Calculated properties

Task: estimate the hybrid DFT (HSE06) result for SnIrSe (No. 14).
Answer: theoretical E_g^dir 1.36 eV